First-principles data

We ran r2SCAN shifted to the HSE06 gap on RbLaMo₂O₈ in P4/nnc and found that its refractive index extrapolated to infinite wavelength is 1.95, its electronic dielectric constant is 3.80, its n(589 nm) is 1.99, its long-wavelength birefringence is 0.031, its Δn(589 nm) is 0.034 and its Abbe number (νd) is 31.